Computed values

Calculations on the gas-phase dissociative ionization e⁻ + AlCl2(OSiMe3) → AlCl(OSiMe3) + Cl⁺ + 2 e⁻ with B2GP-PLYP-D3(BJ)//ωB97X-D3(BJ) (remark: not checked against measurements) yield a 0 K thermochemical limit for the reaction of 17.86 eV.